Task: estimate the r²SCAN+D3(BJ)-ATM result for monoclinic K2YBiSe2S2 (P2/m) (remark: doubtful: it includes the strain energy of another functional's geometry).
Answer: K2YBiS4–K2YBiSe4 mixing energy (P2/m endmembers as reference) 5.09 meV atom⁻¹